DFT results

Calculations on a Ga-site vacancy paired with an As-on-Ga antisite in zincblende gallium arsenide (charge -2, spin 1/2, about Cs symmetry, nucleus: As with 2 Ga at 2.47 Å and 1 As at 2.50 Å, 4.36 Å from the atom with the most spin) with DD-PBE0 on HSE06 geometries (remark: the isotropic part lacks core polarization) yield an isotropic ⁷⁵As hyperfine coupling a of -28.9 MHz and an axial ⁷⁵As hyperfine coupling b (A∥ = a + 2b) of 39.4 MHz.